HSE06 predicts that a complex of a substitutional zinc impurity at the gallium site and a substitutional zinc impurity at the gallium site in monoclinic Ga$_2$O$_3$ (in its lowest form at each charge) (remark: the pair may not be bound; its two charges lie on unlike sites or axes; not checked against measurements) has an ε(2−/1−) − E$_v$ of 1.71 eV, a pressure coefficient of the (-1/-2) transition level relative to the valence band maximum of -3 meV/GPa and a linear pressure coefficient of E$_{CBM}$ − ε(-1/-2) of 49 meV/GPa. DD-r²SCAN predicts that a complex of a substitutional chlorine impurity at the carbon site and a silicon vacancy defect in 4H-SiC (in its lowest form at each charge) (remark: the spin is unsure; its two charges lie on unlike sites or axes; not checked against measurements) has an ε(0/1+) − E$_v$ of 1.69 eV, a pressure coefficient of the (+1/0) transition level relative to the valence band maximum of 1 meV/GPa and a linear pressure coefficient of E$_{CBM}$ − ε(+1/0) of 2 meV/GPa. HSE06 gives a substitutional nickel impurity at the scandium site in cubic Sc$_2$O$_3$ (on the 8a site with 6 O neighbours at a mean 2.12 Å) (remark: less sure for a partly filled d or f shell; the host's gap may be too narrow; this method missed its lab check) an ε(0/1+) − E$_v$ of 1.23 eV, an E$_c$ − ε(0/1+) of 4.48 eV, an ε(1−/0) − E$_v$ of 1.51 eV and an E$_c$ − ε(1−/0) of 4.21 eV. G0W0@r²SCAN + r²SCAN relaxation energies gives interstitial palladium in HfZrO$_4$ in P-1 (an ordered alloy) (remark: a lower state may be missing; less sure for a partly filled d or f shell; a charge may not be stable; the host's gap may be too narrow; not converged with the cell's size; not checked against measurements) an ε(1+/2+) − E$_v$ of 2.94 eV and an ε(0/1+) − E$_v$ of 3.11 eV. HISS predicts that a substitutional germanium impurity at the zinc site in ZnSe (net spin 1 μB at charge +1 and 0 μB at charge 0) (remark: this method missed its lab check) has an ε(0/1+) − E$_v$ of 1.53 eV and an E$_c$ − ε(0/1+) of 1.34 eV. HISS predicts that Nb on Hf's site next to Si on Hf's site in monoclinic HfO2 in P21/c (net spin 2 μB at charge -1 and 1 μB at charge -2, in a metastable form at charge -1) (remark: may be a broken-symmetry spin state; this method missed its lab check) has an ε(2−/1−) − E$_v$ of 4.95 eV and an E$_c$ − ε(2−/1−) of 1.62 eV. r²SCAN+rVV10 predicts that Ta substituting for S in free-standing monolayer 2H-WS$_2$ (remark: such values missed their lab check) has an ε(0/1+) − E$_v$ of 0.95 eV, an E$_c$ − ε(0/1+) of 1.02 eV, a (+1/0) charge transition level relative to the vacuum level of -5.00 eV, an ε(1−/0) − E$_v$ of 2.26 eV, an E$_c$ − ε(1−/0) of -0.29 eV and a (0/-1) charge transition level relative to the vacuum level of -3.69 eV. DD-PBE0 on r²SCAN geometries gives an additional rhodium atom in the amorphous As$_2$Se$_3$ matrix (mean over cells' lowest sites) (remark: not checked against measurements; a learned potential made the glass; the guest binds to a flaw of the glass in some cells) an ε(1+/3+) − E$_v$ of 0.37 eV and an ε(1−/1+) − E$_v$ of 0.89 eV. rev-vdW-DF2 predicts that Ru substituting for Se in free-standing monolayer 2H-MoSe$_2$ (remark: such values missed their lab check) has an ε(0/1+) − E$_v$ of 0.16 eV, an E$_c$ − ε(0/1+) of 1.33 eV, a (+1/0) charge transition level relative to the vacuum level of -5.37 eV, an ε(1−/0) − E$_v$ of 1.06 eV, an E$_c$ − ε(1−/0) of 0.43 eV and a (0/-1) charge transition level relative to the vacuum level of -4.47 eV. HSE06 predicts that an oxygen vacancy defect in θ-Al$_2$O$_3$ (on the O site with 3 Al neighbours at a mean 1.79 Å, net spin 1 μB at charge +1 and 0 μB at charge 0, in a metastable form at charge +1) (remark: one charge is never the lowest (negative U)) has an ε(0/1+) − E$_v$ of 2.69 eV and an E$_c$ − ε(0/1+) of 3.88 eV. r²SCAN with HSE06 band edges gives a substitutional lithium impurity at the germanium site in alpha-quartz GeO$_2$ (remark: the host's gap may be too narrow; the carriers probably lie mostly on the host's atoms) an ε(2−/1−) − E$_v$ of 3.69 eV and an E$_c$ − ε(2−/1−) of 1.80 eV. DD-PBE0 on r²SCAN geometries predicts that an extra Mo atom in amorphous Al3O3N (mean over cells' lowest sites) (remark: not checked against measurements; a learned potential made the glass) has an ε(3+/4+) − E$_v$ of 2.26 eV, an ε(2+/3+) − E$_v$ of 2.38 eV, an ε(1+/2+) − E$_v$ of 3.58 eV and an ε(0/1+) − E$_v$ of 4.13 eV. HISS predicts that Be on Ga's site next to a vacancy of Ga in wurtzite GaN in P63mc (net spin 2 μB at charge -2 and 1 μB at charge -3) (remark: the pair isn't bound at some charges; this method missed its lab check) has an ε(3−/2−) − E$_v$ of 2.60 eV and an E$_c$ − ε(3−/2−) of 1.46 eV. DD-PBE0 on r²SCAN geometries gives a single W impurity in hydrogenated a-SiC with 42% H (mean over cells' lowest sites) (remark: not checked against measurements; the glass is a bond-switching model; charge or spin leaves the guest in some cells; inside a band) an ε(2+/3+) − E$_v$ of -0.21 eV. HISS gives a complex of a zinc substitutional and interstitial carbon in Si (net spin 1 μB at charge +1 and 0 μB at charge 0) (remark: it has rearranged away from the named sites; the same atoms are lower as another defect; this method missed its lab check) an ε(0/1+) − E$_v$ of 0.55 eV and an E$_c$ − ε(0/1+) of 0.87 eV. HSE06 gives a substitutional germanium impurity at the aluminum site in Ga$_3$AlP$_4$ in P-43m (an ordered alloy) (remark: a less sure level; may be too deep; this method missed its lab check) an ε(0/1+) − E$_v$ of 2.19 eV and an E$_c$ − ε(0/1+) of 0.09 eV. HISS gives a substitutional lanthanum impurity at the zirconium site in monoclinic ZrO$_2$ in P2$_1$/c (net spin 2 μB at charge +1 and 1 μB at charge 0) (remark: the same atoms are lower as another defect; the host itself traps this carrier about as well; this method missed its lab check) an ε(0/1+) − E$_v$ of 0.79 eV and an E$_c$ − ε(0/1+) of 5.35 eV. dielectric-dependent range-separated hybrid r²SCAN gives C on Se's site beside C on Se's site in the same plane in free-standing monolayer 2H-WSe$_2$ (remark: a charge is only barely stable; such values missed their lab check) an ε(0/1+) − E$_v$ of 0.06 eV, an E$_c$ − ε(0/1+) of 2.52 eV, a (+1/0) charge transition level relative to the vacuum level of -5.71 eV, an ε(2−/1−) − E$_v$ of 2.50 eV, an E$_c$ − ε(2−/1−) of 0.08 eV and a (-1/-2) charge transition level relative to the vacuum level of -3.27 eV. HSE06 on r²SCAN geometries predicts that an extra V atom in amorphous Si3N4 (mean over cells' lowest sites) (remark: not checked against measurements; a learned potential made the glass; the guest binds to a flaw of the glass in some cells) has an ε(2+/3+) − E$_v$ of 1.08 eV and an ε(0/2+) − E$_v$ of 2.08 eV. G0W0@r²SCAN + r²SCAN relaxation energies predicts that interstitial Pd in ZrSiO4 in I41/amd (remark: a lower state may be missing; less sure for a partly filled d or f shell; an unsure finite-size correction; the host's gap may be too narrow; not converged with the cell's size; not checked against measurements) has an ε(3+/4+) − E$_v$ of 0.71 eV and an ε(2+/3+) − E$_v$ of 1.45 eV. DD-RSH-CAM gives interstitial Pt in InAl7N8 in Cm (an ordered alloy) (remark: a lower state may be missing; spin-orbit coupling matters here, and is left out; less sure for a partly filled d or f shell; a charge may not be stable; this method missed its lab check) an ε(3+/4+) − E$_v$ of 0.97 eV, an E$_c$ − ε(3+/4+) of 4.25 eV, an ε(2+/3+) − E$_v$ of 1.11 eV, an E$_c$ − ε(2+/3+) of 4.11 eV, an ε(1+/2+) − E$_v$ of 1.26 eV and an E$_c$ − ε(1+/2+) of 3.96 eV. r²SCAN with HSE06 band edges predicts that a substitutional lead impurity at the aluminum site in InAlP$_2$ in P-4m2 (remark: spin-orbit coupling matters here, and is left out; this method missed its lab check) has an ε(0/1+) − E$_v$ of 1.39 eV, an E$_c$ − ε(0/1+) of 0.88 eV, an ε(1−/0) − E$_v$ of 1.80 eV and an E$_c$ − ε(1−/0) of 0.46 eV. G0W0@r²SCAN + r²SCAN relaxation energies gives interstitial P in zinc-blende ZnS in F-43m (remark: a lower state may be missing; the host's gap may be too narrow; not converged with the cell's size; not checked against measurements) an ε(0/1+) − E$_v$ of 1.75 eV and an ε(1−/0) − E$_v$ of 2.37 eV. r²SCAN with HSE06 band edges gives a substitutional molybdenum impurity at the carbon site in Si$_2$CN$_4$ in Aea2 (remark: less sure for a partly filled d or f shell; an unsure finite-size correction; the carriers may be the host's own; a charge may not be stable; the host's gap may be too narrow) an ε(3−/2−) − E$_v$ of 5.01 eV and an E$_c$ − ε(3−/2−) of 0.77 eV.